- amorphous HfO2 with 6.7×10¹⁴ OH/cm², tris(methylcyclopentadienyl)yttrium adsorbed on a full inhibitor layer of aniline (bound by aniline + OH* → C6H6N* + H2O; 4.2 per nm²), less one molecule per cell,, 1.19 nm² periodic slab, gas held at 10 Pa: transition-state theory on rev-vdW-DF2//r²SCAN+rVV10 (remark: not checked against measurements; one patch of a glass that a learned potential made; with estimated vibrations) log10(equilibrium coverage) of the molecularly adsorbed species at 250 °C, as a fraction of sites and with reactions neglected -7.1
- TiN(111), with a full layer of O in the places of the next N, and H on one O in three, carrying the product of O-H* + Mo(MeCp)(CO)2(NO) → O-Mo(CO)2(NO)* + MeCpH, H2 adsorbed, 0.93 nm² cell, gas at 10 Pa: transition-state theory on r²SCAN+rVV10 (remark: not checked against measurements) log10(equilibrium coverage) of the molecularly adsorbed species at 250 °C, as a fraction of sites and with reactions neglected -7.6
- methyl-functionalized amorphous SiO2 (model of SiOCH) with 2.8 Si-CH3/nm² and 1.4 OH/nm², tricarbonyl(trimethylenemethane)ruthenium adsorbed on a full inhibitor layer of (3-aminopropyl)triethoxysilane (bound by APTES + H* → SiC7H18NO2* + C2H6O; 0.7 per nm²), 1.45 nm² periodic slab, gas held at 10 Pa: transition-state theory on ωB97M-V//r²SCAN+rVV10 (remark: not checked against measurements; one patch of a glass that a learned potential made; the slab may have a lower form; with estimated vibrations) log10(equilibrium coverage) of the molecularly adsorbed species at 250 °C, as a fraction of sites and with reactions neglected -7.6
- clean (110) surface of copper, tricarbonyl(trimethylenemethane)ruthenium adsorbed on a full inhibitor layer of aniline (bound by aniline → C6H6N* + ½ H2; 3.7 per nm²), less one molecule per cell,, 1.08 nm² periodic slab, gas held at 10 Pa: transition-state theory on optB88-vdW//r²SCAN+rVV10 (remark: not checked against measurements; with estimated vibrations) log10(equilibrium coverage) of the molecularly adsorbed species at 250 °C, as a fraction of sites and with reactions neglected -6.2
- clean (110) surface of tungsten, tetrakis(dimethylamido)hafnium adsorbed on a full inhibitor layer of aniline (bound by aniline → C6H6N* + ½ H2; 2.7 per nm²), 1.48 nm² periodic slab, gas held at 10 Pa: transition-state theory on optB88-vdW//r²SCAN+rVV10 (remark: not checked against measurements; with estimated vibrations) log10(equilibrium coverage) of the molecularly adsorbed species at 250 °C, as a fraction of sites and with reactions neglected -5.3
- amorphous MoO3 slab with a surface OH density of 4.1 per nm², modeling the native oxide on molybdenum, H2O adsorbed on a full inhibitor layer of 3-hexyne (bound by hexyne + H* → C6H11*; 2.7 per nm²), 1.46 nm² periodic slab, gas held at 10 Pa: transition-state theory on rev-vdW-DF2//r²SCAN+rVV10 (remark: r2SCAN+rVV10 missed its lab check on layers' densities and losses; one patch of a glass that a learned potential made) log10(equilibrium coverage) of the molecularly adsorbed species at 250 °C, as a fraction of sites and with reactions neglected -5.1
- clean (0001) surface of ruthenium, tricarbonyl(trimethylenemethane)ruthenium adsorbed on a full inhibitor layer of acetone (bound by acetone → C3H5O* + ½ H2; 4.4 per nm²), 1.57 nm² periodic slab, gas held at 10 Pa: transition-state theory on r²SCAN+rVV10 (remark: not checked against measurements; it binds more strongly between the inhibitors; rates may be too high at low temperature; with estimated vibrations) log10(equilibrium coverage) of the molecularly adsorbed species at 250 °C, as a fraction of sites and with reactions neglected -7.5
- β-Si3N4(0001) with surface group densities of 6.0 nm⁻² (OH) and 6.0 nm⁻² (NH), (benzene)(1,3-cyclohexadiene)ruthenium adsorbed, 1.50 nm² periodic slab, gas held at 10 Pa: transition-state theory on HSE06-D3(BJ)//r²SCAN+rVV10 (remark: not checked against measurements; the slab has a lower form) log10(equilibrium coverage) of the molecularly adsorbed species at 250 °C, as a fraction of sites and with reactions neglected -7.5